{"compound": "Ta2 V1", "space_group": "P4/nmm, tetragonal", "method": "r²SCAN", "lattice parameter along the a axis [Å]": 3.210, "c-axis length [Å]": 9.642, "crystallographic density Dx [g/cm^3]": 13.80, "average nearest-neighbor distance ⟨dNN⟩ [Å]": 2.748, "mean interatomic distance between tantalum and its 14 nearest neighbouring atoms [Å]": 2.999}
{"compound": "gallium niobate", "space_group": "I4_1md, tetragonal", "method": "r²SCAN", "lattice parameter along the a axis [Å]": 6.567, "c-axis length [Å]": 6.048, "crystallographic density Dx [g/cm^3]": 5.772, "average nearest-neighbor distance ⟨dNN⟩ [Å]": 1.942}